Calculated properties

2H-MoTe<sub>2</sub>:Tc (P63/mmc, [Tc] = 5.4×10²⁰ cm⁻³, 4.17% of Mo sites), bulk van der Waals crystal, ordered neutral dopants, lattice fixed at undoped-host r2SCAN+rVV10 values, mm2 (C2v) site, without spin-orbit coupling | LAK on r2SCAN+rVV10 geometries (remark: not checked against measurements; another form is close in energy, and other methods may prefer it) | energy of the conduction valley at K relative to the band edge in the undoped host: 0.172 eV | change on doping in the energy of the conduction valley at K relative to the band edge: 0.007 eV | depth of the valence valley at K below the valence band edge in the undoped host: 0.025 eV | doping-induced change in the K valence valley depth beneath the valence band top: -0.010 eV
2H-MoTe2 (P63/mmc) with P on 1.56% of the Te sites (4.1×10²⁰ cm⁻³), bulk layered crystal, periodic array of neutral dopants, at the undoped r2SCAN+rVV10 lattice, no spin-orbit coupling | TASK on r2SCAN+rVV10 geometries (remark: not checked against measurements; its carriers are neither clearly free nor bound) | energy of the conduction valley at K relative to the band edge in the undoped host: 0.027 eV | change on doping in the energy of the conduction valley at K relative to the band edge: -0.034 eV | depth of the valence valley at K below the valence band edge in the undoped host: 0.038 eV
2H-MoTe<sub>2</sub>:F (P63/mmc, [F] = 5.4×10²⁰ cm⁻³, 2.08% of Te sites), bulk van der Waals crystal, ordered neutral dopants, lattice fixed at undoped-host r2SCAN+rVV10 values, m (Cs) site, without spin-orbit coupling | LAK on r2SCAN+rVV10 geometries (remark: not checked against measurements; another form is close in energy, and other methods may prefer it) | energy of the conduction valley at K relative to the band edge in the undoped host: 0.172 eV | change on doping in the energy of the conduction valley at K relative to the band edge: -0.041 eV | depth of the valence valley at K below the valence band edge in the undoped host: 0.025 eV | doping-induced change in the K valence valley depth beneath the valence band top: 0.016 eV
hexagonal MoTe<sub>2</sub> (2H, P63/mmc) with 6.25% O occupancy of the Te site (1.6×10²¹ O atoms/cm³), ordered uncharged dopants in a bulk layered crystal, r2SCAN+rVV10-optimized lattice of the undoped material, spin-orbit effects ignored | HSE06 on r2SCAN+rVV10 geometries (remark: not checked against measurements) | energy of the conduction valley at K relative to the band edge in the undoped host: 0.175 eV | depth of the valence valley at K below the valence band edge in the undoped host: 0.054 eV | doping-induced change in the K valence valley depth beneath the valence band top: 0.308 eV